- 1,3-dimethylimidazol-2-ylidene adsorbed on TiN(111), with a full layer of O in the places of the next N, molecularly adsorbed at 1.08 per nm²: r²SCAN+rVV10 (remark: an idealized termination; a bond of the surface opens) shortest bond from adsorbate C to surface Ti 2.15 Å, largest change in C-N bond length on adsorption 0.015 Å